First-principles data

SnSSe (space group P63mc), +1.5% biaxial strain in (0001), no Poisson relaxation | PBE+D3 | calculated minimum direct energy gap: 0.772 eV
InAlO3 (space group R3m), ε_biax = -3% in the (11-20) plane | HSE06@PBE | calculated minimum direct energy gap: 4.309 eV